According to r²SCAN, Sc3PtSi3 in C2/m, #12 has an E_f of -1.0 eV per atom.